DFT results

We ran r2SCAN+rVV10//rev-vdW-DF2 on the surface reaction Al(N(CH3)2)3Br(ads) → Al(N(CH3)2)3(ads) + Br(ads) on aluminum-terminated γ-TiAl(110) (remark: this method puts whole depositions too far uphill; the slab's lower magnetic state isn't used) and found that its reaction energy (each species adsorbed separately) is 0.02 eV. We ran DFT (r2SCAN) on a Zn atom (bonded to 4 O; 3.25 Å from the defect) at interstitial H (charge +1; as a hydroxyl; nearest metals Ga at 2.3 Å, Zn at 2.5 Å, In at 2.6 Å, In at 2.9 Å and Ga at 2.9 Å) in amorphous InGaZnO_x (In/Ga/Zn molar ratio 1/3/6) (remark: such values missed their lab check; a learned potential made the glass) and found that its quadrupole coupling C_Q of ⁶⁷Zn is 28.3 MHz and its field-gradient asymmetry η is 0.31. When Ge-doped antipolar orthorhombic Pbca Hf0.25Zr0.75O2 with 6.25% of the cation sites occupied by Ge (stress-free, one quasi-random Zr23Hf7Ge2O64 cell) is calculated with HSE06 on r2SCAN+rVV10 geometries (remark: not checked against measurements), the highest filled level relative to the polar Pca21 phase's (aligned at the anions) is 0.11 eV and the lowest empty level relative to the polar Pca21 phase's (aligned at the anions) is -0.33 eV. We ran DD-r2SCAN on the point defect Mn_i in Si (net spin 4 μB at charge +1 and 3 μB at charge 0) (remark: from an extrapolated curve; such barriers missed their lab check, and real ones can be far lower) and found that its classical capture barrier from the configuration-coordinate curves (electron capture at charge +1) is 0.23 eV and its classical capture barrier from the configuration-coordinate curves (hole capture at charge 0) is 2.01 eV. When one Cr atom on free-standing monolayer 1T-SnS2 with two S vacancies, one in each face and as close as they can be (at the transition state for passing through) is calculated with r2SCAN+rVV10, the distance from the sheet's mid-plane is 0.18 Å, the Bader charge of Cr is 0.86 e, the Hirshfeld moment of Cr is 3.75 μB, the net spin moment is 4 μB, the shortest Cr-S distance is 2.37 Å and the shortest Cr-Sn distance is 2.59 Å. When the band of the C-C stretch of CH bonded to two C (mixed with the skeletal bend at CH bonded to two C; bend of CH bonded to two C; the 4th highest in wavenumber of 4 such; one mode per cell) at the reacting site after the step O-H* + SiPh(OMe)3 → O-SiPh(OMe)2* + MeOH on α-cristobalite SiO2(101) surface with 4.9 single silanol groups per nm² (1.6 nm² cell) is calculated with DFT-PBEsol (remark: not checked against measurements; the product may have lower forms), the infrared intensity (per cell, field normal to the surface) is 0.6 km/mol. When the aqueous cleavage of the Ge-N bond of Ge(OH)3-NHGe(OH)3 (a cluster model of the oxidised surface of a nitride of Ge) by OH⁻ (3 further explicit waters, etchant at 1 mol/L, associative path) is calculated with ωB97M-V/C-PCM//B3LYP-D4 (remark: this method missed its lab check; in ωB97M-V/SMD it lies below a neighboring minimum, so is no barrier from that side), the Gibbs energy of the fourth transition state relative to the separated reactants (Ge-N breaks, 25 °C) is -15.8 kJ/mol. When a Ga atom (bonded to 4 O at 1.80 to 1.86 Å) (the higher in coupling of 2 such) in amorphous InGaZnO_x (In/Ga/Zn molar ratio 2/2/1) (defect-free, quenched sample 2) is calculated with HSE06 on r2SCAN geometries (remark: such values missed their lab check; a learned potential made the glass), the quadrupole coupling C_Q of ⁷¹Ga is 20.8 MHz. We ran DFT (r2SCAN) on the N_Ge–Si_Ge center in Ge (at the measured lattice, charge +1, C3v symmetry, local vibrational mode: the 3rd highest of 4, shared by the defect's N and Si, 2-fold degenerate) and found that its isotope shift of the harmonic wavenumber (³⁰Si in place of ²⁸Si at the defect's Si) is -3.2 cm-1 and its isotope shift of the harmonic wavenumber (¹⁵N in place of ¹⁴N at the defect's N) is -4.0 cm-1. When near-interface O vacancy in Al2O3/Si(001) (0.2 Å into the amorphous Al2O3 from interface 1, the upper (001) face of Si against Al2O3, total charge 0, reaction: among the atoms of the O vacancy + H2, a step that breaks Si-Si, Al-O, O-Al, O-Al and H-H and forms Si-H, Si-H, Si-H and Al-H) is calculated with r2SCAN+rVV10 (remark: one path at one site in one model; not checked against measurements), the energy of the initial state relative to the neutral site alone and H2 in the gas is 0.13 eV and the energy of the final state relative to the neutral site alone and H2 in the gas is 0.68 eV. When the reaction cyclo[C(CH)CHCHCHCH]* → cyclo[C(C)CHCHCHCH]* + H* on Ir(111) is calculated with harmonic transition-state theory on rev-vdW-DF2 (remark: this method missed its lab check on barriers), the log10 of the forward rate constant in s⁻¹ (200 °C) is 7.7, the log10 of the forward rate constant in s⁻¹ (300 °C) is 8.7, the log10 of the forward rate constant in s⁻¹ (400 °C) is 9.4 and the log10 of the backward rate constant in s⁻¹ (300 °C, per site at unit coverages) is 7.8. When the Lu adatom on Lu-terminated CrB-type LuSi(010) (ideal cut, lowest-energy termination) is calculated with RPBE + transition-state theory with r2SCAN vibrations (remark: the same calculation in r2SCAN missed its lab check on pure metals' adatoms; uses lower magnetic states in which it wasn't relaxed; this ideal face wouldn't be stable in equilibrium), the log10 of the defect's own diffusion coefficient in cm²/s at 300 °C (across [001]) is -10.1, the log10 of the surface mass-transport diffusivity δD in cm³/s at 100 °C (across [001], stoichiometric crystal) is -50.8, the log10 of the surface mass-transport diffusivity δD in cm³/s at 300 °C (across [001], stoichiometric crystal) is -36.2 and the log10 of the surface mass-transport diffusivity δD in cm³/s at 400 °C (across [001], stoichiometric crystal) is -32.1. We ran optB88-vdW//rev-vdW-DF2 on Ir(CO)2* dissociation into Ir(CO)* and CO* on the Al/Ir-terminated IrAl(110) surface (remark: the same calculation in rev-vdW-DF2 missed its lab check; an earlier saddle may be higher) and found that its activation barrier from the adsorbed reactant is 0.63 eV. We ran PBE0-D3(BJ)/SMD//B3LYP-D4 with no outer waters on the reduction half-reaction [Ti(OH)3(H2O)3]⁺ + H⁺ + e⁻ ⇌ [Ti(OH)2(H2O)4]⁺ in aqueous solution (remark: the same calculation in ωB97M-V/SMD missed its lab check; the method's mean absolute error on like measurements is 0.38 V) and found that its standard reduction potential vs SHE is -0.21 V. We ran DFT-PBEsol on C at the coincidence interface of Ir(111) with β-Si3N4(0001) (one solute atom per 1.60 nm², matched at 25:3 surface cells, rotated by 30°, Si3N4 strained by 3.2% and 3.2%) (remark: the same calculation in r2SCAN missed its lab check; an idealized interface, with no sites tried inside the Si3N4; includes a transfer of charge that parted faces wouldn't have) and found that its Rice-Wang change in the work of separation per solute atom (negative if embrittling) (solute on the Si3N4 fracture surface) is 1.28 eV. We ran ωB97M-V//ωB97X-D3(BJ) on the electron-impact fragmentation of WO2(NH2) gas into the positive ion WO2⁺ and the negative ion NH2⁻ (remark: not checked against measurements) and found that its thermochemical threshold energy at 0 K is 12.83 eV. We ran r2SCAN + transition-state theory with r2SCAN vibrations on AlCu (C2/m, #12) (0.2 at.% excess Al, cell with β = 125°) (remark: this method missed its lab check on diffusion in compounds; leaves out a mechanism that could be faster; a lower path may exist) and found that its Arrhenius activation energy at 300 °C of the net-transport (not tracer) diffusivity of Al (along a) is 1.90 eV, its log10 of the net-transport (not tracer) diffusivity of Al in cm²/s at 100 °C (along a) is -26.3, its log10 of the net-transport (not tracer) diffusivity of Al in cm²/s at 300 °C (along a) is -18.1, its log10 of the net-transport (not tracer) diffusivity of Al in cm²/s at 400 °C (along a) is -15.6, its prefactor of the net-transport (not tracer) diffusivity of Al (along a) is 0.03 cm²/s and its activation volume of the net-transport (not tracer) diffusivity of Al (along a) is -0.04 atomic volumes. We ran HSE06 on r2SCAN+rVV10 geometries on an M-phase (P21/c) ZrO2 (100) film with 6 layers of metal ions and vacuum on both sides (with 1 H2O taken up on each face per 28 Å² cell) (remark: not checked against measurements; sensitive to the arrangement of H) and found that its magnitude of the difference between its faces' vacuum levels is 0.00 eV and its change in ionisation energy from the bare film (from the bulk band edge, mean of both faces) is -0.83 eV. We ran RPBE//r2SCAN+rVV10 on the reaction N-H* + Mo(NtBu)2(NMe2)2 → N-Mo(NtBu)2(NMe2)* + HNMe2 (first ligand exchange) on (0001) surface of β-Si3N4 covered by 6.0 NH2 and 6.0 NH per nm² (1.50 nm² cell) (remark: r2SCAN+rVV10 missed its lab check on barriers) and found that its activation barrier (from the adsorbed state) is 2.09 eV, its transition-state energy (relative to the separated reactants) is 2.63 eV and its reverse barrier (from the adsorbed products) is 0.57 eV. We ran DFT-PBEsol on a Rh adatom on Cu(100) (remark: the same calculation in r2SCAN+rVV10 missed its lab check on barriers) and found that its hopping diffusion barrier in the easiest direction is 0.974 eV and its barrier for exchange with a surface atom is 0.783 eV. When the OsCl3 + O⁻ channel of DEA to gaseous OsOCl3 is calculated with ωB97M-V//ωB97X-D3(BJ) (remark: not checked against measurements), the thermochemical threshold energy at 0 K is 3.45 eV. When the gas-phase reaction Al(CH3CH(CH3)O)(CH3)2 + cyclo[OSiH2OSiH2OSiH2OSiH2] → Al(OSiH2OSiH2OSiH2OSiH2CH3)(CH3CH(CH3)O)(CH3) (second reactant: a molecular model of a siloxane ring of four Si; surface modeled: silica) is calculated with transition-state theory with Eckart tunneling on PW6B95-D3(BJ)//ωB97X-D3(BJ) (remark: not checked against measurements), the log10 of the rate constant in cm³ molecule⁻¹ s⁻¹ (100 °C, high-pressure limit) is -20.0, the log10 of the rate constant in cm³ molecule⁻¹ s⁻¹ (200 °C, high-pressure limit) is -19.5, the log10 of the rate constant in cm³ molecule⁻¹ s⁻¹ (300 °C, high-pressure limit) is -19.2 and the log10 of the rate constant in cm³ molecule⁻¹ s⁻¹ (400 °C, high-pressure limit) is -18.9. We ran PBE0-D3(BJ)//ωB97X-D3(BJ) on BCl3 + Zn(C2H5)2 → BCl2CH2CH3 + Zn(C2H5)Cl (gas-phase ligand exchange) (remark: not checked against measurements) and found that its reaction enthalpy at 298 K is -113.1 kJ/mol. We ran r2SCAN on r2SCAN+rVV10 geometries on a W atom (bonded to 6 C) of intact adsorbed W(CO)6 on clean α-Al2O3(0001) (coverage 0.73 per nm²) (remark: less sure, as electrons probably drifted into a level that the hole pulls down) and found that its Bader charge of W (with the core hole, counting its charge) is 1.33 e and its adsorbate's gain of Bader electrons with the core hole (which overstates the charge transfer) is 0.16. When the dissociation of adsorbed CH3CH into adsorbed CH3C and H on the N/Ti-terminated TiN(100) surface is calculated with optB88-vdW//rev-vdW-DF2 (remark: the same calculation in rev-vdW-DF2 missed its lab check), the activation barrier from the adsorbed reactant is 0.99 eV. We ran r2SCAN+rVV10//rev-vdW-DF2 on the elementary step CH2C(C)CC* + * → CH2CCC* + C* on Ru(0001) (remark: not checked against measurements) and found that its reaction energy (each species adsorbed separately) is -0.24 eV. When the aqueous reaction HF + Si(NH2)(OSiH3)3 → SiF(NH2)(OSiH3)2 + SiH3(OH) (undissociated molecules at 1 mol/L in pure water, no explicit solvent) is calculated with ωB97M-V/C-PCM//B3LYP-D4 (remark: checked against only a few measurements), the Gibbs energy of reaction at 25 °C is -30.9 kJ/mol. We ran DFT (r2SCAN) on polar orthorhombic (Pca21) ZrO2 with Ge on 6.25% of the cation sites ((001) film at -2% biaxial strain, one quasi-random Zr30Ge2O64 cell, uniform polarization reversal with the polar and spacer layers swapping roles) (remark: not checked against measurements) and found that its switching barrier is 20.7 meV per formula unit, its energy of the reversed state relative to the start, with the dopants left in place is 0.0 meV per formula unit and its spontaneous polarization (half the charge switched along c) is 48.8 μC/cm². We ran B2GP-PLYP-D3(BJ)//ωB97X-D3(BJ) on the gas-phase ion-pair formation e⁻ + Al(acac) → Al⁺ + acac⁻ + e⁻ (acac: acetylacetonato) (remark: not checked against measurements) and found that its thermochemical threshold energy at 0 K is 8.32 eV. We ran one-shot HSE06 on r2SCAN+rVV10 orbitals and geometries on a free-standing (010) slab of polar orthorhombic (Pca21) HfO2 with 4 cation layers (polar axis c, in-plane lattice relaxed, with areas as cut, bare) (remark: this method missed its lab check; the k-mesh can miss a band edge) and found that its ionisation energy (from the bulk band edge, mean of both faces) is 8.75 eV. When a Ga atom (neighbours O at 1.82, 1.90, 1.93 and 2.16 Å; H at 1.79 Å; nearest metal Zn at 2.99 Å; 1.79 Å from the defect) at an O vacancy holding one H (charge +1; as H on metal; the missing O was bonded to 1 In, 2 Ga and 1 Zn; nearest metals Ga at 1.9 Å, Zn at 2.1 Å, In at 2.3 Å, Ga at 2.5 Å and Ga at 2.9 Å) in glassy InGaZnO4 is calculated with r2SCAN ΔSCF (remark: not checked against measurements; a learned potential made the glass; without the cell's charged background, about 0.2 eV higher per unit of positive charge), the core-level Ga 2p binding-energy shift (relative to its element's mean in the defect-free film) is 0.19 eV. When [La(C2O4)(H2O)7]+ in aqueous media (capped square antiprismatic, singlet, ligand bound by 2 carboxyl O; ligand, in any protonation state: oxalate) is calculated with B3LYP-D4/C-PCM with no outer waters, the O-H bond length of the most positive H is 0.970 Å, the zero-point energy is 496.4 kJ/mol and the coordination number of La is 9.